Computed values

TASK gives a near-interface Si vacancy at nitrided SiO2 on the polar faces of 4H-SiC (1.3 Å into the 4H-SiC from interface 2, the C face, (000-1), of 4H-SiC against nitrided SiO2, at a site bonded to 2 C + 2 N) (remark: one site in one model; the defect moves or rebonds away from this site; includes a wider rearrangement of the stack; not converged with the cell's size; the same calculation in HSE06 missed its lab check) an effective correlation energy U (negative for negative-U behavior), charge state +1 of -0.41 eV and an effective correlation energy U (negative for negative-U behavior), charge state 0 of 0.92 eV. HSE06 predicts that an O vacancy near the interface of monoclinic-phase ZrO2(001) on an amorphous SiO2 layer (interface 2, depth 6.2 Å into a-SiO2, 2 silicon neighbors) (remark: one site in one model; includes a wider rearrangement of the stack; not converged with the cell's size; this method missed its lab check) has an effective correlation energy U (negative for negative-U behavior), charge state +1 of -1.00 eV. TASK gives a near-interfacial germanium vacancy in a SiO2/Si0.75Ge0.25 heterostructure ((110) orientation, Si0.75Ge0.25 strained to match Si) (6.8 angstroms inside the Si0.75Ge0.25 from interface 1, at a site with 1 Ge and 3 Si bonds) (remark: one site in one model; a nearby site is lower; a lower state of another sort isn't counted; the same calculation in HSE06 missed its lab check) an effective correlation energy U (negative for negative-U behavior), charge state -1 of 0.02 eV. HSE06 predicts that a single Ge vacancy in the near-interface region of HfO2 on (001)-oriented Ge (4.7 Å inside the Ge from Ge/HfO2 interface 1 (top (001) face of Ge), site with 4 bonds to Ge) (remark: one site in one model; this method missed its lab check) has an effective correlation energy U (negative for negative-U behavior), charge state +1 of 0.08 eV. HSE06 gives a single Ge vacancy in the near-interface region of GeO2 on (001)-oriented Ge (2.1 Å deep on the Ge side of interface 1, 4 Ge bonds at the site) (remark: one site in one model; the defect moves or rebonds away from this site; includes a wider rearrangement of the stack; not converged with the cell's size; this method missed its lab check) an effective correlation energy U (negative for negative-U behavior), charge state -1 of 0.19 eV and an effective correlation energy U (negative for negative-U behavior), charge state -2 of 1.15 eV. HISS predicts that substitutional Ga on the As site near the interface of Al2O3 on cation-terminated In0.5Ga0.5As(001) (at a depth of 7.9 Å in In0.5Ga0.5As from interface 2 with Al2O3, bottom In0.5Ga0.5As(001) face with cation termination, site with bonds to 2 Ga and 2 In) (remark: one site in one model; not converged with the cell's size; the same calculation in HSE06 missed its lab check) has an effective correlation energy U (negative for negative-U behavior), charge state +1 of 0.35 eV. HISS gives an Al vacancy near the interface of SiO2 on the polar faces of Al0.25Ga0.75N (Al0.25Ga0.75N side of interface 2, the N-face (000-1) of Al0.25Ga0.75N facing SiO2, 1.4 Å in, 4 N neighbours) (remark: one site in one model; the defect moves or rebonds away from this site; includes a wider rearrangement of the stack; the same calculation in HSE06 missed its lab check) an effective correlation energy U (negative for negative-U behavior), charge state 0 of 0.05 eV and an effective correlation energy U (negative for negative-U behavior), charge state -1 of 0.32 eV. HSE06 predicts that a Si vacancy near the interface of a HfO2/SiO2 stack on Si(001) (7.2 Å inside the Si from Si/SiO2 interface 1 (top (001) face of Si), site with 4 bonds to Si) (remark: one site in one model; a nearby site is lower; a lower state of another sort isn't counted; this method missed its lab check) has an effective correlation energy U (negative for negative-U behavior), charge state +1 of 0.35 eV.